With HSE06 at r2SCAN's lattice, we obtain for the (N_O–N_O) defect complex in baddeleyite (ZrO₂) (charge +4, at a 3-fold site of O, C1 symmetry, local vibrational mode: the only one, mainly a stretch of N-N) (remark: its lab check passed, but had no case like this) a harmonic wavenumber ν̃ of 2409 cm⁻¹.